First-principles data

Formula, Symmetry, System, Functional, Result
tetragonal ordered In₀.₈Ga₀.₂P(100), I4̄, 9.1 Å thick film, DFT (PBEsol), electron affinity 3.8 eV
C15 Laves phase V₂Ta, -, "Nb-on-Ta substitution (Nb_Ta), site fraction 1/8", optPBE-vdW, density of states within about 0.4 eV of the Fermi level 1.378 states/eV per atom
tetragonal ZnIr₄Ca₂P₃, P4̄m2, "neutral vacancy on the Ir sublattice (V_Ir) (site 2 of 3), simulation box of 30 atoms", DFT (r2SCAN), mean outward shift of the defect site's first shell of neighbours -0.020 Å; largest shift of a host atom 0.102 Å
cobaltite (CoAsS), -, "(010)-oriented surface, 5.5 Å thick film", r2SCAN+rVV10, surface energy 1.6 J/m²